Y4N3(100) slab (I4/mmm, tetragonal), 12.2 Å film
functional: GGA-PBEsol
DOS within ~0.2 eV of E_F: 0.322 states/eV per atom